Calculated properties

Al2VO5 [Cmcm] was studied in r2SCAN+D3(BJ)-ATM (remark: doubtful: it includes the strain energy of another functional's geometry), where its E_f equals -3.0 eV atom⁻¹.
Within optB86b-vdW, NbNiSn [F-43m] (remark: doubtful: it includes the strain energy of another functional's geometry) is found to have an E_f of -0.2 eV atom⁻¹.
Within DFT-HSE06, CsNaPo [P4/nmm] is found to have an E_f of -1.0 eV atom⁻¹.
Within DFT-HSE06, BaNiGe2 [R-3m] (remark: doubtful: it includes the strain energy of another functional's geometry) is found to have an E_f of -0.5 eV atom⁻¹.
ordered VSnS0.5Se3.5 [Cm] was studied in DFT-r2SCAN (remark: doubtful: it includes the strain energy of another functional's geometry), where its E_f equals -0.6 eV atom⁻¹.
Sr3SiO5 [P4/ncc] was studied in DFT (LDA) (remark: doubtful: it includes the strain energy of another functional's geometry), where its E_f equals -3.3 eV atom⁻¹.
Within DFT-PBEsol, ordered Cs1.5K0.5AgSb0.5As0.5 [Pm] is found to have an E_f of -0.4 eV atom⁻¹.
Ni9Si2Sb [P4/mmm] was studied in DFT (LDA), where its E_f equals -0.4 eV atom⁻¹.
Within MACE-MPA-0 (machine-learned potential), ordered Mg0.2Zn0.8O [R3m] is found to have an E_f of -1.8 eV atom⁻¹.
MgCuSTe [Cc] was studied in TM (remark: doubtful: it includes the strain energy of another functional's geometry), where its E_f equals -0.5 eV atom⁻¹.
Within DFT-r2SCAN, MnFeNi2 [R3m] (remark: doubtful) is found to have an E_f of 0.0 eV atom⁻¹.
SrMg2F6 [P-31m] was studied in DFT (LDA), where its E_f equals -4.0 eV atom⁻¹.